Relaxed structures from a DFT study of Si on C's site near the interface of SiO2 on 4H-SiC(1-100)

They can include metastable forms and reference structures, such as a clean host or a free molecule. Learned potentials proposed many of the starting structures, and made any amorphous part.

A periodic cell (C79H4O69Si113, charge +3, net moment 1 μB), relaxed in r2SCAN:
265
Lattice="12.3112 0 0 0 10.0772 0 -0.1149 0.7693 25.09" pbc="T T T"
Si 7.618 5.183 0.153
Si 4.534 5.289 0.165
C 7.76 7.093 0.21
C 1.505 7.199 0.231
C 4.621 7.206 0.15
H 3.052 10.042 0.173
Si 1.512 5.315 0.317
Si 10.79 5.211 0.392
C 10.75 7.101 0.382
Si 9.658 2.748 0.631
C 9.157 4.528 1.032
Si 3.048 2.802 1.117
C 6.101 4.571 1.073
Si 3.07 7.77 1.131
Si 6.164 7.774 1.066
Si 0.054 2.706 1.244
Si 6.028 2.722 1.174
C 0.021 4.574 1.198
C 3.054 4.69 1.188
Si -0.001 7.777 1.191
Si 9.201 7.765 1.225
C 3.054 9.64 1.196
C 6.174 9.679 1.175
C 12.252 9.667 1.194
C 9.18 9.688 1.253
Si 4.585 0.205 2.044
C 1.574 2.094 2.034
C 4.547 2.106 2.028
C 10.794 2.083 2.006
Si 7.632 0.14 2.141
Si 1.526 0.202 2.059
Si 10.745 0.198 2.121
O 7.395 1.987 2.211
Si 6.098 5.226 2.885
Si 9.18 5.176 2.882
C 3.054 7.147 2.918
C 6.144 7.12 2.858
C 9.2 7.085 2.948
C 12.291 7.121 2.945
Si 12.296 5.227 2.976
Si 3.048 5.262 2.958
Si 1.516 2.717 3.836
Si 4.553 2.722 3.828
Si 10.729 2.715 3.79
C 1.515 4.604 3.848
C 4.583 4.606 3.813
C 7.639 4.553 3.756
C 10.723 4.592 3.792
Si 7.658 7.719 3.82
Si 10.746 7.727 3.843
Si 1.52 7.755 3.838
Si 4.596 7.754 3.799
C 1.502 9.643 3.825
C 4.59 9.644 3.813
Si 7.617 2.697 3.879
C 7.656 9.63 3.867
C 10.739 9.622 3.856
Si 3.043 0.187 4.719
Si 6.104 0.179 4.74
Si 9.207 0.172 4.743
Si 12.281 0.186 4.734
C 3.037 2.083 4.712
C 6.097 2.076 4.701
C 9.182 2.07 4.658
C 12.262 2.085 4.683
Si 1.504 5.232 5.631
Si 4.579 5.232 5.599
Si 7.654 5.213 5.587
Si 10.729 5.224 5.595
C 1.509 7.124 5.61
C 4.591 7.125 5.577
C 7.66 7.107 5.582
C 10.742 7.113 5.604
Si 3.032 2.709 6.491
Si 6.112 2.706 6.484
Si 9.198 2.704 6.485
Si 12.265 2.708 6.478
C 3.047 4.598 6.502
C 6.116 4.59 6.462
C 9.197 4.588 6.47
C 12.258 4.596 6.49
Si 3.052 7.744 6.498
Si 6.124 7.739 6.484
Si 9.203 7.737 6.493
Si 12.276 7.742 6.51
C 3.041 9.632 6.487
C 6.123 9.627 6.492
C 9.206 9.628 6.501
C 12.276 9.63 6.498
C 4.579 2.077 7.336
C 7.659 2.078 7.348
C 1.482 2.08 7.355
C 10.736 2.083 7.378
Si 1.5 10.262 7.388
Si 4.58 10.258 7.374
Si 7.665 10.26 7.382
Si 10.746 10.26 7.401
Si 6.113 5.227 8.243
C 6.137 7.116 8.247
Si 3.045 5.226 8.296
Si 9.199 5.227 8.266
Si 12.255 5.226 8.286
C 3.055 7.119 8.276
C 9.202 7.118 8.263
C 12.267 7.117 8.287
Si 1.477 2.698 9.135
Si 4.581 2.708 9.095
Si 7.656 2.708 9.127
C 7.649 4.593 9.099
C 4.59 9.617 9.133
C 7.675 9.635 9.148
Si 10.749 2.71 9.181
C 1.479 4.587 9.152
C 4.601 4.596 9.173
C 10.716 4.599 9.209
Si 1.507 7.743 9.164
Si 4.614 7.734 9.155
Si 7.668 7.748 9.156
Si 10.724 7.743 9.187
C 1.496 9.629 9.16
C 10.751 9.634 9.176
C 3.041 2.048 9.921
C 6.105 2.073 9.962
C 9.191 2.078 10.02
Si 3.052 10.228 10.025
Si 6.123 10.266 10.007
C -0.027 2.095 10.108
Si -0.027 10.267 10.093
Si 9.215 10.265 10.053
Si 7.626 5.241 10.846
Si 1.475 5.236 10.927
C 1.511 7.125 10.936
C 4.658 7.119 10.937
C 7.672 7.134 10.937
Si 4.629 5.228 10.993
Si 10.724 5.248 11.021
C 10.701 7.14 10.994
Si 3.024 2.702 11.624
Si 6.044 2.685 11.712
Si 9.228 2.667 11.784
C 3.022 4.589 11.753
C 9.089 4.562 11.802
Si 3.101 7.7 11.79
Si -0.035 7.76 11.819
Si 6.167 7.803 11.845
C 3.069 9.57 11.804
C 6.137 9.686 11.774
C 9.22 9.688 11.839
Si -0.019 2.751 11.934
C 6.194 4.556 11.868
C 12.254 4.643 11.935
Si 9.169 7.81 11.883
C -0.024 9.622 11.883
C 4.507 2.093 12.599
C 7.583 2.123 12.648
C 1.603 2.043 12.662
C 10.722 2.077 12.725
Si 1.562 10.214 12.708
Si 4.584 10.279 12.671
Si 7.66 10.313 12.689
Si 10.764 10.275 12.802
O 8.701 4.919 13.154
O 3.275 6.927 13.238
O 12.229 7.104 13.316
Si 7.125 4.475 13.53
Si 2.979 5.338 13.469
O 6.379 7.484 13.466
O 8.962 7.537 13.507
Si 0.068 5.509 13.63
H 10.648 2.473 13.748
O 7.376 2.845 13.864
O 2.112 2.522 13.956
Si 3.755 2.776 14.143
H 4.626 9.821 14.074
O 1.549 5.242 14.202
O 1.713 9.704 14.231
O 7.617 9.708 14.198
O 4.002 4.402 14.327
Si 7.652 8.076 14.352
O 10.809 9.8 14.36
O 11.353 5.092 14.797
O 6.643 5.108 14.887
O 4.212 2.071 15.492
O 2.784 7.726 15.747
Si 1.748 8.982 15.68
O 7.644 7.801 15.941
Si 11.184 9.395 15.894
O 0.223 8.493 15.961
O 11.007 3.106 16.447
Si 11.321 4.694 16.367
Si 6.098 5.156 16.415
O 5.067 6.403 16.462
O 9.944 8.682 16.611
O 11.533 0.62 16.763
Si 3.978 7.519 16.839
O 2.263 10.084 16.765
Si 4.195 2.829 16.929
O 5.488 3.771 16.979
O 2.954 3.86 17.064
O 0.445 4.944 17.117
O 10.117 5.471 17.093
O 4.612 9.018 17.106
Si 8.496 8.358 17.247
O 7.413 5.275 17.294
Si 11.7 2.035 17.439
O 0.93 2.438 17.71
Si 3.574 10.142 17.732
Si 1.533 3.941 17.805
O 4.153 1.567 17.946
Si 8.797 5.554 18.021
O 7.763 9.653 17.954
O 3.245 7.088 18.228
O 8.667 7.16 18.363
O 11.021 2.115 18.903
O 8.904 4.393 19.173
O 3.18 9.583 19.209
O 1.818 4.359 19.347
Si 8.011 10.226 19.48
Si 3.334 8.004 19.559
O 9.584 9.8 19.615
O 7.893 1.808 19.779
O 4.819 7.759 20.157
Si 8.572 3.258 20.303
O 11.683 8.148 20.368
Si 11.294 2.143 20.487
O 2.093 7.594 20.497
O 7.007 9.35 20.469
Si 10.666 9.377 20.726
Si 1.214 4.337 20.832
O 0.219 3.063 20.981
Si 6.118 8.093 21.043
O 9.923 2.78 21.086
O 0.383 5.722 21.077
Si 0.611 7.332 21.064
O 11.536 10.715 21.055
O 6.994 6.727 21.239
O 7.839 4.193 21.473
O 2.428 4.139 21.938
O 9.665 9.004 21.947
Si 7.805 5.671 22.159
O 9.251 6.43 22.491
O 5.505 8.359 22.524
O 0.623 7.875 22.589
Si 9.353 7.955 23.089
O 2.944 9.021 23.131
Si 2.748 4.504 23.471
Si 1.415 8.791 23.625
Si 4.492 8.951 23.597
Si 10.973 3.771 23.695
O 7.252 5.474 23.699
O 0.733 10.308 23.661
O 5.004 10.522 23.747
O 4.081 5.438 23.751
O 7.693 1.06 23.912
O 1.434 5.377 23.931
O 7.977 8.323 23.927
O 10.47 1.125 23.983
H 10.969 5.609 24.002
O 10.633 8.233 24.073
Si 12.004 1.023 24.582
Si 6.189 1.142 24.575
O 2.889 3.263 24.566
O -0.038 2.756 24.711
Si 9.035 1.36 24.776
O 6.047 2.762 24.826

A periodic cell (C79H4O69Si113, charge +1, net moment 1 μB), relaxed in r2SCAN:
265
Lattice="12.3112 0 0 0 10.0772 0 -0.1149 0.7693 25.09" pbc="T T T"
Si 7.634 5.18 0.169
Si 4.542 5.279 0.173
C 7.758 7.094 0.227
C 1.513 7.187 0.248
C 4.628 7.199 0.164
H 3.05 10.036 0.182
Si 1.513 5.307 0.325
Si 10.768 5.146 0.407
C 10.745 7.061 0.385
Si 9.72 2.793 0.541
Si 0.072 2.667 1.149
Si 3.05 2.793 1.131
C 9.132 4.531 1.095
C 6.106 4.566 1.078
Si 3.07 7.765 1.14
Si 6.17 7.77 1.08
Si 6.041 2.716 1.182
C 0.037 4.564 1.193
C 3.062 4.683 1.196
Si 9.213 7.764 1.228
Si 12.301 7.76 1.195
C 3.059 9.634 1.205
C 12.258 9.626 1.214
C 6.183 9.674 1.186
C 9.187 9.687 1.258
Si 4.59 0.202 2.047
C 4.558 2.102 2.037
C 10.816 2.085 1.988
Si 7.65 0.136 2.142
Si 1.519 0.2 2.059
Si 10.758 0.203 2.112
C 1.583 2.094 2.055
O 7.398 1.983 2.221
Si 6.104 5.219 2.892
Si 9.177 5.171 2.895
C 3.059 7.141 2.927
C 6.147 7.115 2.871
Si -0.008 5.211 2.964
Si 3.05 5.254 2.961
C 9.204 7.084 2.958
C 12.293 7.105 2.953
Si 1.521 2.71 3.83
Si 4.558 2.715 3.832
Si 10.743 2.706 3.759
C 7.637 4.55 3.779
C 4.587 4.6 3.82
C 10.73 4.586 3.796
Si 1.518 7.75 3.838
Si 4.599 7.749 3.804
Si 7.666 7.717 3.825
Si 10.752 7.725 3.843
C 1.508 9.637 3.832
C 4.595 9.639 3.819
Si 7.626 2.692 3.879
C 1.522 4.598 3.856
C 7.661 9.627 3.873
C 10.745 9.621 3.859
Si 3.046 0.183 4.72
Si 6.11 0.175 4.741
Si 9.216 0.17 4.741
Si 12.285 0.185 4.732
C 3.043 2.079 4.721
C 6.104 2.071 4.707
C 9.192 2.067 4.655
C 12.268 2.082 4.687
Si 1.507 5.226 5.63
Si 4.584 5.226 5.602
Si 7.656 5.207 5.593
Si 10.736 5.217 5.589
C 1.513 7.119 5.615
C 4.595 7.12 5.584
C 7.663 7.103 5.59
C 10.746 7.109 5.609
Si 3.037 2.704 6.492
Si 6.118 2.701 6.485
Si 9.205 2.7 6.478
Si 12.268 2.704 6.474
C 3.051 4.593 6.507
C 6.118 4.586 6.471
C 9.202 4.585 6.472
C 12.264 4.593 6.494
Si 3.055 7.739 6.499
Si 6.129 7.734 6.488
Si 9.209 7.733 6.496
Si 12.28 7.739 6.51
C 3.046 9.627 6.491
C 6.127 9.623 6.496
C 9.21 9.625 6.503
C 12.28 9.627 6.501
C 4.584 2.072 7.339
C 7.666 2.074 7.349
C 1.486 2.077 7.358
C 10.74 2.082 7.38
Si 1.502 10.259 7.387
Si 4.583 10.253 7.375
Si 7.67 10.256 7.383
Si 10.749 10.259 7.401
Si 6.119 5.22 8.248
Si 3.051 5.22 8.297
Si 9.206 5.222 8.267
Si 12.257 5.222 8.286
C 3.059 7.114 8.278
C 6.141 7.111 8.251
C 9.207 7.115 8.267
C 12.271 7.115 8.29
Si 1.479 2.696 9.134
Si 4.589 2.701 9.096
Si 7.664 2.703 9.13
C 7.655 4.589 9.1
C 4.593 9.611 9.133
C 7.677 9.628 9.149
Si 10.745 2.71 9.186
C 1.484 4.585 9.153
C 4.605 4.59 9.175
C 10.723 4.6 9.209
Si 1.51 7.74 9.163
Si 4.618 7.727 9.156
Si 7.673 7.743 9.161
Si 10.728 7.744 9.19
C 1.498 9.627 9.161
C 10.752 9.634 9.176
C 3.045 2.044 9.918
C 6.109 2.066 9.964
C 9.194 2.075 10.024
Si 3.055 10.223 10.021
Si 6.126 10.259 10.007
C -0.024 2.095 10.108
Si -0.028 10.268 10.089
Si 9.213 10.269 10.054
Si 1.479 5.232 10.926
Si 7.644 5.23 10.853
C 1.515 7.123 10.936
C 4.661 7.109 10.938
C 7.678 7.128 10.941
Si 4.644 5.216 10.994
Si 10.715 5.254 11.025
C 10.708 7.147 10.995
Si 3.031 2.697 11.619
Si 6.065 2.672 11.722
Si 9.207 2.682 11.802
C 3.029 4.585 11.75
C 9.119 4.558 11.779
Si 3.106 7.694 11.785
Si -0.033 7.764 11.813
Si 6.171 7.797 11.841
C 3.069 9.565 11.801
C 6.135 9.671 11.77
C 9.216 9.69 11.839
Si -0.021 2.752 11.935
C 6.204 4.545 11.862
C -0.05 4.648 11.932
Si 9.172 7.813 11.882
C -0.025 9.625 11.88
C 4.511 2.085 12.594
C 7.601 2.112 12.637
C 1.606 2.046 12.653
C 10.73 2.082 12.723
Si 1.561 10.219 12.693
Si 4.587 10.272 12.662
Si 7.645 10.324 12.682
Si 10.756 10.285 12.793
O 8.694 4.941 13.151
O 3.277 6.921 13.237
O 12.24 7.108 13.314
Si 7.151 4.445 13.531
Si 2.985 5.33 13.461
O 6.38 7.489 13.467
O 8.971 7.555 13.512
Si 0.076 5.511 13.62
H 10.661 2.472 13.749
O 7.305 2.832 13.89
O 2.119 2.517 13.953
Si 3.763 2.769 14.132
H 4.621 9.815 14.066
O 1.556 5.242 14.2
O 1.706 9.709 14.22
O 7.608 9.714 14.195
O 4.003 4.397 14.328
Si 7.654 8.084 14.343
O 10.81 9.799 14.355
O 11.369 5.108 14.801
O 6.639 5.125 14.867
O 4.204 2.071 15.493
O 2.79 7.74 15.735
Si 1.748 8.99 15.664
O 7.652 7.807 15.935
Si 11.187 9.399 15.885
O 0.227 8.495 15.959
O 11.027 3.107 16.432
Si 11.332 4.697 16.365
Si 6.1 5.165 16.389
O 5.067 6.414 16.465
O 9.952 8.693 16.62
O 11.552 0.624 16.749
O 2.265 10.099 16.741
Si 3.976 7.53 16.834
Si 4.194 2.842 16.919
O 5.487 3.784 16.966
O 2.955 3.872 17.071
O 0.447 4.947 17.134
O 10.121 5.463 17.092
O 4.609 9.03 17.107
Si 8.5 8.357 17.243
O 7.414 5.281 17.273
Si 11.71 2.037 17.434
O 0.939 2.442 17.716
Si 3.567 10.158 17.719
Si 1.538 3.946 17.824
O 4.154 1.579 17.94
Si 8.794 5.546 18.012
O 7.758 9.643 17.955
O 3.224 7.107 18.215
O 8.672 7.153 18.354
O 11.016 2.112 18.885
O 8.887 4.372 19.149
O 3.147 9.607 19.188
O 1.833 4.36 19.361
Si 3.29 8.028 19.547
Si 7.991 10.213 19.487
O 9.563 9.791 19.63
O 7.853 1.796 19.77
O 4.765 7.79 20.156
Si 8.544 3.25 20.295
O 11.631 8.138 20.418
Si 11.284 2.147 20.476
O 2.037 7.625 20.462
O 6.984 9.322 20.462
Si 1.21 4.333 20.849
Si 10.644 9.397 20.759
O 0.208 3.068 20.948
O 9.893 2.749 21.049
Si 6.076 8.076 21.043
O 11.55 10.719 21.022
O 0.378 5.72 21.06
Si 0.582 7.329 21.083
O 6.887 6.672 21.203
O 7.801 4.199 21.438
O 2.428 4.135 21.946
O 9.648 9.105 22
Si 7.772 5.68 22.139
O 9.172 6.543 22.35
O 5.492 8.351 22.525
O 0.64 7.84 22.608
Si 9.318 7.998 23.089
O 2.95 9.003 23.142
Si 10.593 4.195 23.523
Si 2.761 4.504 23.484
Si 1.416 8.772 23.647
Si 4.495 8.945 23.617
O 7.26 5.514 23.695
O 0.725 10.258 23.663
O 4.107 5.431 23.752
O 5.028 10.51 23.756
O 7.717 1.06 23.928
O 1.48 5.411 23.927
H 10.851 5.785 23.936
O 7.95 8.337 23.943
O 10.497 1.081 24.011
O 10.613 8.175 24.067
Si 12.04 1.036 24.6
Si 6.217 1.133 24.585
O 2.93 3.269 24.575
Si 9.078 1.389 24.78
O 0.164 2.606 24.794
O 6.054 2.752 24.835

A periodic cell (C79H4O69Si113, charge +4), relaxed in HSE06:
265
Lattice="12.3112 0 0 0 10.0772 0 -0.1149 0.7693 25.09" pbc="T T T"
Si 7.638 5.192 0.235
Si 4.483 5.328 0.174
C 7.773 7.092 0.227
C 4.61 7.224 0.166
H 3.036 10.045 0.185
Si 1.469 5.316 0.328
C 1.485 7.203 0.251
Si 10.749 5.17 0.418
C 10.743 7.063 0.418
Si 5.842 2.804 0.999
Si 2.977 2.813 1.131
C 6.069 4.607 1.052
Si 6.166 7.774 1.084
Si 12.299 2.671 1.183
C 9.131 4.54 1.185
C 12.297 4.549 1.198
C 3.027 4.699 1.197
Si 3.047 7.78 1.155
Si 12.295 7.772 1.228
C 3.047 9.646 1.208
C 6.184 9.704 1.187
C 9.208 9.656 1.234
C 12.236 9.652 1.214
Si 9.21 2.711 1.342
Si 9.219 7.741 1.26
C 1.523 2.096 2.049
C 4.537 2.106 2.013
Si 1.507 0.202 2.074
Si 4.579 0.203 2.055
C 10.75 2.076 2.112
Si 7.688 0.07 2.152
Si 10.754 0.184 2.154
Si 6.101 5.227 2.913
C 6.158 7.123 2.864
C 3.058 7.15 2.928
Si 9.199 5.226 2.976
Si 12.295 5.215 2.987
Si 3.04 5.268 2.974
C 9.216 7.11 2.988
C 12.296 7.111 2.968
Si 1.523 2.718 3.848
Si 4.571 2.732 3.825
C 4.587 4.609 3.812
C 7.647 4.585 3.795
C 10.739 4.596 3.839
Si 4.599 7.756 3.811
C 1.508 9.643 3.835
C 4.602 9.649 3.814
Si 7.694 2.731 3.931
Si 10.774 2.717 3.883
C 1.519 4.603 3.857
Si 7.669 7.718 3.85
Si 10.768 7.733 3.883
Si 1.522 7.755 3.86
C 7.679 9.635 3.887
C 10.749 9.621 3.883
Si 3.051 0.189 4.728
Si 6.117 0.181 4.742
C -0.012 2.084 4.727
C 3.059 2.085 4.701
C 6.132 2.074 4.651
C 9.224 2.072 4.724
Si -0.013 0.187 4.761
Si 9.231 0.175 4.781
Si 1.511 5.233 5.646
Si 4.587 5.235 5.611
Si 7.663 5.225 5.631
Si 10.749 5.231 5.635
C 1.518 7.125 5.621
C 4.602 7.128 5.578
C 7.671 7.116 5.603
C 10.754 7.116 5.631
Si -0.023 2.711 6.514
Si 3.048 2.71 6.492
Si 6.137 2.71 6.484
Si 9.218 2.712 6.536
C 3.058 4.598 6.501
C 6.122 4.59 6.467
C 9.209 4.595 6.49
C 12.276 4.598 6.511
Si -0.021 7.744 6.534
Si 3.061 7.745 6.507
Si 6.131 7.745 6.498
Si 9.218 7.741 6.521
C -0.023 9.632 6.513
C 3.052 9.633 6.487
C 6.136 9.633 6.489
C 9.219 9.63 6.521
C 4.599 2.075 7.316
C 1.507 2.08 7.362
C 7.669 2.078 7.353
C 10.758 2.087 7.401
Si 1.514 10.264 7.4
Si 4.591 10.258 7.375
Si 7.675 10.262 7.395
Si 10.761 10.265 7.424
C 6.146 7.115 8.248
Si 3.056 5.224 8.302
Si 6.123 5.225 8.256
Si 9.213 5.23 8.29
Si 12.266 5.228 8.307
C -0.034 7.118 8.299
C 3.065 7.117 8.275
C 9.214 7.12 8.277
Si 1.493 2.698 9.142
Si 4.599 2.704 9.09
Si 7.666 2.708 9.14
C 7.658 4.593 9.098
C 4.599 9.613 9.126
C 7.683 9.632 9.148
Si 10.756 2.715 9.206
C 1.494 4.587 9.155
C 4.61 4.591 9.169
C 10.73 4.604 9.218
Si 1.518 7.743 9.17
Si 4.622 7.73 9.156
Si 7.677 7.747 9.164
Si 10.736 7.748 9.201
C 1.506 9.629 9.163
C 10.76 9.637 9.184
C 3.059 2.042 9.907
C 6.113 2.066 9.955
C 9.198 2.079 10.021
Si 3.064 10.224 10.022
Si 6.131 10.261 10.003
C -0.01 2.097 10.108
Si -0.019 10.271 10.097
Si 9.219 10.274 10.057
Si 1.486 5.234 10.928
Si 7.648 5.233 10.853
C 1.521 7.123 10.936
C 4.664 7.108 10.928
C 7.681 7.131 10.933
Si 4.649 5.216 10.991
Si 10.717 5.257 11.033
C 10.713 7.149 10.995
Si 3.039 2.695 11.611
Si 6.068 2.668 11.714
C 3.036 4.581 11.745
Si 9.209 2.684 11.799
C 9.119 4.563 11.788
Si 3.112 7.69 11.783
Si -0.027 7.764 11.811
Si 6.171 7.8 11.822
C 3.076 9.563 11.797
C 6.139 9.673 11.76
C 9.221 9.694 11.838
Si -0.01 2.753 11.93
C 6.207 4.542 11.85
C -0.044 4.649 11.927
Si 9.175 7.818 11.87
C -0.018 9.626 11.884
C 1.616 2.049 12.649
C 4.516 2.085 12.585
C 7.604 2.115 12.636
C 10.738 2.087 12.71
Si 1.57 10.223 12.687
Si 4.594 10.273 12.654
Si 7.648 10.327 12.673
Si 10.762 10.295 12.784
O 8.69 4.936 13.14
O 3.285 6.911 13.229
O 12.243 7.109 13.31
O 6.373 7.481 13.443
Si 7.15 4.434 13.511
Si 2.988 5.323 13.454
O 8.968 7.554 13.496
Si 0.088 5.515 13.604
H 10.666 2.475 13.735
O 2.121 2.521 13.93
O 7.309 2.826 13.872
Si 3.761 2.764 14.118
H 4.636 9.82 14.058
O 1.559 5.241 14.194
O 1.716 9.726 14.222
O 7.603 9.707 14.183
O 3.994 4.388 14.335
Si 7.643 8.081 14.3
O 10.814 9.842 14.364
O 6.618 5.099 14.849
O 11.377 5.117 14.795
O 4.19 2.051 15.48
O 2.773 7.74 15.736
Si 1.75 9.002 15.655
O 7.633 7.782 15.896
Si 11.175 9.4 15.871
O 0.226 8.531 15.967
Si 11.339 4.682 16.333
Si 6.053 5.131 16.348
O 11.015 3.091 16.399
O 5.045 6.389 16.456
O 9.945 8.657 16.588
O 11.46 0.592 16.834
Si 3.958 7.506 16.816
O 2.267 10.091 16.758
Si 4.182 2.792 16.91
O 5.447 3.769 16.976
O 2.909 3.774 17.095
O 0.43 4.904 17.144
O 10.119 5.403 17.107
O 4.607 8.99 17.121
O 7.377 5.232 17.245
Si 8.488 8.329 17.168
Si 11.651 2.032 17.416
Si 3.574 10.124 17.719
O 0.846 2.418 17.84
Si 1.509 3.907 17.838
O 4.181 1.535 17.941
Si 8.754 5.557 17.918
O 7.754 9.605 17.93
O 3.216 7.07 18.204
O 8.644 7.137 18.306
O 10.893 2.181 18.887
O 8.798 4.386 19.143
O 3.158 9.569 19.197
O 1.803 4.349 19.375
Si 3.284 7.988 19.524
Si 7.987 10.089 19.455
O 9.56 9.752 19.637
O 7.891 1.734 19.763
Si 8.567 3.157 20.097
O 4.757 7.724 20.159
Si 11.419 2.083 20.389
O 11.648 8.094 20.375
O 2.053 7.569 20.467
O 6.992 9.254 20.462
Si 10.669 9.334 20.722
Si 1.229 4.357 20.862
O 11.578 10.681 20.95
O 0.172 3.097 20.994
Si 6.034 8.045 21.047
O 9.937 2.761 21.058
O 0.358 5.71 21.115
Si 0.6 7.322 21.087
O 6.869 6.614 21.233
O 8.24 4.191 21.629
O 2.421 4.136 21.961
O 9.716 9.081 22.001
Si 7.808 5.806 22.224
O 9.251 6.547 22.349
Si 9.802 3.784 22.473
O 5.483 8.341 22.532
O 0.609 7.91 22.583
Si 9.403 8.005 23.122
O 2.921 9.003 23.141
Si 2.728 4.525 23.499
Si 4.46 8.942 23.612
O 7.376 5.476 23.742
Si 1.387 8.811 23.654
O 0.718 10.317 23.688
O 4.085 5.437 23.765
O 4.981 10.502 23.755
O 7.655 0.9 23.877
O 10.457 0.99 23.929
O 1.447 5.431 23.925
O 8.002 8.253 23.941
H 10.648 5.574 24.081
O 10.658 8.181 24.116
Si 6.181 1.105 24.57
Si 11.98 1.061 24.603
O 2.87 3.282 24.58
Si 9.04 1.187 24.687
O 6.012 2.745 24.74
O -0.113 2.686 24.786
O 8.906 2.817 24.95
